Calculated properties

Task: estimate the PBEsol ΔSCF on r2SCAN+rVV10 geometries result for a surface Cu atom (bonded to 9 Cu, and to Al of the adsorbate; level with the adsorbate-free surface's top heavy atom; one of 3 alike) beside intact adsorbed AlMe on adsorbate-free Cu (111) facet (at a coverage of 1.14/nm²) (remark: its lab check passed, but had no case like this).
Answer: core-level Cu 2p3/2 binding energy (from the Fermi level, calibrated to one measured line) 932.98 eV and core-level Cu 2p3/2 binding-energy shift (relative to the substrate's own line) 0.17 eV